DFT results

GGA-PBEsol run on LiNbS2 in P-3m1 finished: D_calc = 4.330 g/cc, mean nearest-neighbor separation = 2.464 angstrom, unit-cell edge length a = 3.290 angstrom, unit-cell edge length c = 26.83 angstrom
PBE+D3(BJ) run on 4H-SnSe₂ finished: D_calc = 5.993 g/cc, mean nearest-neighbor separation = 2.732 angstrom, unit-cell edge length a = 3.838 angstrom, unit-cell edge length c = 12.02 angstrom, Se-site bond length averaged over the 3 nearest neighbours = 2.732 angstrom; vs measured: SnSe2 (trigonal, P-3m1): density = 6.01 g/cm³